According to r2SCAN+U+rVV10, LiFe2Br6 (C2/c) has a calculated direct gap Eg^dir of 1.41 eV. According to r2SCAN, LaMgN3 (P-1) has a bandwidth of hyperbolic dispersion of 1.18 eV and an absorptive part ε2 of the interband dielectric function averaged from 800 to 2500 nm of 9.9. According to r2SCAN+rVV10, Rb3PaSn2Te6 (C2/m) has an average atomic basin volume of rubidium from Bader analysis of 30.3 Å³, an average atomic basin volume of protactinium from Bader analysis of 22.7 Å³, an average atomic basin volume of tin from Bader analysis of 26.3 Å³ and an average atomic basin volume of tellurium from Bader analysis of 48.3 Å³. At the r2SCAN+rVV10 level, RbBaAsI6 (P312) shows a mean Bader effective charge QB of Rb of 0.84 e, a mean Bader effective charge QB of Ba of 1.50 e, a mean Bader effective charge QB of As of 0.71 e and a mean Bader effective charge QB of I of -0.51 e. According to r2SCAN+rVV10, K3ScNp2Te6 (C2/m) has a main component Vzz of the EFG tensor at Sc of -0.33 ×10²¹ V/m², a scandium electric field gradient (EFG) asymmetry parameter of 0.65, a Sc quadrupolar coupling magnitude of 1.75 MHz and a highest nuclear quadrupole resonance frequency of scandium of 0.358 MHz. At the r2SCAN+rVV10 shifted to the HSE06 gap level, Cu3TaTe3S (R3m) shows a calculated offset of the absorption onset above the band gap of 0.77 eV, a photon energy at which the direct absorption coefficient reaches 10 μm⁻¹ of 2.69 eV, an optical absorption coefficient for vertical transitions at a wavelength of 589 nm of 0.00 per μm and a limiting efficiency of a 0.5-micrometre-thick solar cell based on the direct absorption spectrum of 8.7 %. According to r2SCAN+U, KCe2Br8 (P-1) has a nearest-neighbour bond length d(Ce–Br) of 2.92 angstrom and a nearest-neighbour bond length d(K–Br) of 3.41 angstrom. At the r2SCAN level, Mg2Hf3Zn2 (Cmmm) shows a mean Bader effective charge QB of Mg of 1.05 e, a mean Bader effective charge QB of Hf of 0.35 e and a mean Bader effective charge QB of Zn of -1.58 e. According to HSE06, Sr2P3 (P2_1/c) has a calculated direct gap Eg^dir of 1.77 eV and a calculated band gap in the presence of spin-orbit coupling of 1.69 eV. According to r2SCAN, ZrCuAu2Zn2 (P-3m1) has a density of states at the Fermi level of 0.57 per eV per atom. According to r2SCAN shifted to the HSE06 gap + SOC, H3SI (R3m) has a long-wavelength refractive index of 2.09, an ion-clamped dielectric constant of 4.36, a n at 589 nm of 2.18, a birefringence in the long-wavelength limit of 0.236, a Δn(589 nm) of 0.276 and an Abbe's number of 17. At the r2SCAN+rVV10 shifted to the HSE06 gap level, ordered Cs0.5Rb0.5I (P4/mmm) shows a photon energy at which the direct absorption coefficient reaches 1 μm⁻¹ of 4.95 eV, a calculated offset of the absorption onset above the band gap of 0.20 eV, a photon energy at which the direct absorption coefficient reaches 10 μm⁻¹ of 5.27 eV, an optical absorption coefficient for vertical transitions at a wavelength of 589 nm of 0.00 per μm and a limiting efficiency of a 0.5-micrometre-thick solar cell based on the direct absorption spectrum of 0.0 %. At the r2SCAN+rVV10 level, Tl3YSc2Te6 (C2/m) shows a m*_DOS (electrons) of 4.0 m_0, an effective conduction band density of states (300 K) of 2e+20 cm^-3, an energy difference between the first and second conduction bands of 0.03 eV, a hole effective mass mh* of 0.21 m_0, a hole DOS effective mass of 0.21 m_0 and a NV (300 K) of 2.4e+18 cm^-3. At the r2SCAN level, BaLaAg5Al5 (Pmmm) shows a C44 of 37.9 GPa, a C55 of 46.7 GPa and a C66 of 48.4 GPa. At the r2SCAN level, YAg4Ga2 (Cmmm) shows a bulk resistivity times mean free path along the axis where the product is largest of 13.3 ×10⁻¹⁶ Ω m². According to r2SCAN, La6ZnGe (I4/mmm) has an optical reflectivity R at 450 nm of 63 %, an optical reflectivity R at 550 nm of 67 %, an optical reflectivity R at 633 nm of 67 % and an optical reflectivity R at 650 nm of 67 %. At the r2SCAN level, CuHfZrS4 (Imma) shows an interband ε2 at 0.5 eV of 6.0, an interband ε2 at 0.75 eV of 2.1, an interband ε2 at 1 eV of 1.6, an interband ε2 at 1.25 eV of 1.9, an interband ε2 at 1.5 eV of 0.64 and an interband ε2 at 2 eV of 9.9. At the r2SCAN level, Sr2PdAl4Si3 (P-4m2) shows a Pd quadrupolar coupling magnitude of 124 MHz and a highest nuclear quadrupole resonance frequency of palladium of 37.1 MHz. According to r2SCAN+rVV10, RbSn2Cl5 (I4/mcm) has a band center ε_3p − E_VBM of occupied Cl states of -2.21 eV. At the r2SCAN level, ScZrCoZn (F-43m) shows a number of 3d electrons per scandium atom in filled states of 2.0, a Sc 3d-band center vs. EF (occupied states) of -1.77 eV, a number of 4d electrons per zirconium atom in filled states of 3.5, a Zr 4d-band center vs. EF (occupied states) of -1.92 eV, a number of 3d electrons per cobalt atom in filled states of 7.8 and a Co 3d-band center vs. EF (occupied states) of -2.32 eV. At the r2SCAN level, Y2IrPd (P4/mmm) shows a number of 4d electrons per yttrium atom in filled states of 2.0, an Y 4d-band center vs. EF (occupied states) of -2.75 eV, a number of 5d electrons per iridium atom in filled states of 8.1, an Ir 5d-band center vs. EF (occupied states) of -2.55 eV, a number of 4d electrons per palladium atom in filled states of 9.3 and a Pd 4d-band center vs. EF (occupied states) of -3.50 eV. At the r2SCAN level, A15 V3As (Pm-3n) shows a number of 3d electrons per vanadium atom in filled states of 4.1, a V 3d-band center vs. EF (occupied states) of -1.63 eV, a number of 4s electrons per arsenic atom in filled states of 1.5, an As 4s-band center vs. EF (occupied states) of -12.57 eV, a number of 4p electrons per arsenic atom in filled states of 3.8 and an As 4p-band center vs. EF (occupied states) of -4.96 eV. According to r2SCAN, SrCoZn (Imma) has a minimum Co–Co interatomic distance of 2.64 angstrom, a nearest-neighbour bond length d(Co–Zn) of 2.79 angstrom and a nearest-neighbour bond length d(Sr–Zn) of 3.15 angstrom. According to r2SCAN, TaNb5Ru6 (Cmmm) has an optical reflectivity R at 450 nm of 60 %, an optical reflectivity R at 550 nm of 54 %, an optical reflectivity R at 633 nm of 54 % and an optical reflectivity R at 650 nm of 54 %. According to r2SCAN, Co3Ni4 (I4/mmm) has a minimum Co–Co interatomic distance of 2.46 angstrom and a minimum Ni–Ni interatomic distance of 2.46 angstrom. At the r2SCAN+rVV10 level, Ba6AuP2I3 (C2/m) shows an average atomic basin volume of barium from Bader analysis of 30.4 Å³, an average atomic basin volume of gold from Bader analysis of 48.9 Å³, an average atomic basin volume of phosphorus from Bader analysis of 44.1 Å³ and an average atomic basin volume of iodine from Bader analysis of 54.2 Å³. At the r2SCAN+rVV10 level, TlNbH2Cl8 (P-1) shows a number of 3p electrons per chlorine atom in filled states of 5.3 and a band center ε_3p − E_VBM of occupied Cl states of -1.70 eV. At the r2SCAN level, CaCu2AlS4 (I-42m) shows an orbital-resolved DOS at EF for Ca 3d (eV⁻¹ per Ca atom) of 0.032, an orbital-resolved DOS at EF for Cu 3d (eV⁻¹ per Cu atom) of 0.55, an orbital-resolved DOS at EF for Al 3p (eV⁻¹ per Al atom) of 0.033 and an orbital-resolved DOS at EF for S 3p (eV⁻¹ per S atom) of 0.32. At the r2SCAN level, BaH6F8 (P-62c) shows a VB1–VB2 splitting of 0.00 eV. According to r2SCAN, Ca2Co3As4 (P-4m2) has a bare plasma frequency ωpl of 3.76 eV, a Fermi-surface rms average of vF of 4.37 ×10⁵ m/s, a figure of merit ρ0λ of 16.2 ×10⁻¹⁶ Ω m², a lowest plasma frequency ωp of 3.47 eV, a largest principal value of ωp of 3.89 eV and a product of resistivity and electron mean free path along the most favourable axis of 14.6 ×10⁻¹⁶ Ω m². At the r2SCAN level, CaYIn4O8 (R3m) shows a ΔEf of -2.28 eV atom⁻¹. At the r2SCAN level, KNaCuP2O7 (P21/c) shows a me* along a of 49 m_0.